First-principles data

crystal & symmetry & case & functional & remark & result \\
\hline
Al1 Ni5 & No. 189 & - & HSE06 & - & N(E) within ~0.2 eV of E$_{F}$ 0.301 states/eV per atom; DOS spin polarization near E$_{F}$ -17.12 %; maximum spin magnetic moment on a single atom 0.842 μB \\
B1 Ni3 & No. 63 & - & r2SCAN & - & N(E) within ~0.2 eV of E$_{F}$ 0.635 states/eV per atom \\
Ag6 Au1 Zn2 & No. 12 & (110) slab, thickness t = 11.4 Å & HSE06 & - & N(E) within ~0.2 eV of E$_{F}$ 0.194 states/eV per atom \\
As2 Rh2 Sr1 & No. 14 & (001) slab, thickness t = 4.2 Å & r2SCAN & - & N(E) within ~0.2 eV of E$_{F}$ 0.994 states/eV per atom \\
ordered NbW$_{0.5}$Mo$_{1.5}$ & No. 65 & (010) slab, thickness t = 20.2 Å & r2SCAN & doubtful & N(E) within ~0.2 eV of E$_{F}$ 0.551 states/eV per atom \\
Ni7GaP2 & I4/mmm & (100) surface, 5.4 Å film & r2SCAN & - & N(E) within ~0.2 eV of E$_{F}$ 0.569 states/eV per atom \\
Fe2 Ga2 S5 & No. 194 & 2D sheet, 1 monolayer & rVV10 & not the ground state; doubtful: the cells may differ in a second way, such as a distortion that only some of them made, so their differences needn't come from the stated change & N(E) within ~0.2 eV of E$_{F}$ 0.846 states/eV per atom \\
Ge2 La1 Pd4 & No. 136 & (001) slab, thickness t = 7.9 Å & WC & - & N(E) within ~0.2 eV of E$_{F}$ 0.771 states/eV per atom \\
Ca1 Ir1 La2 & - & (11-20)-oriented film, ~8 Å thick, indexed on the ordered crystal's axes, outermost Ca replaced by Ba & HSE06 & - & N(E) within ~0.2 eV of E$_{F}$ 1.014 states/eV per atom \\
Hf3 In3 Zr1 & No. 176 & (0001) slab, thickness t = 10.0 Å & PBEsol & - & N(E) within ~0.2 eV of E$_{F}$ 1.097 states/eV per atom \\
Ta2NbIn2Se6 & R32 & (10-11) surface, 15.2 Å film & r2SCAN & - & N(E) within ~0.2 eV of E$_{F}$ 0.246 states/eV per atom \\
SrAg4Ge2 & Cmmm & (100) surface, 4.4 Å film & r2SCAN & - & N(E) within ~0.2 eV of E$_{F}$ 0.392 states/eV per atom \\